Simulation summary

Q: What does r2SCAN+rVV10 give for tris(acetylacetonato)ruthenium adsorbed on a full inhibitor layer of (dimethylamino)trimethylsilane (bound by SiMe3(NMe2) → SiC5H14N* + ½ H2; 1.9 per nm²), less one molecule per cell, on clean (0001) surface of ruthenium (in-plane cell area 1.57 nm²)?
A: The d_min(Ru_mol–Ru_surf) is 2.60 Å, the shortest distance from the molecule's O to the surface's Ru is 1.98 Å, the height of the precursor's Ru relative to the undisturbed layer's topmost non-H atom is -2.4 Å and the total Bader charge of the adsorbed molecule is -1.45 e.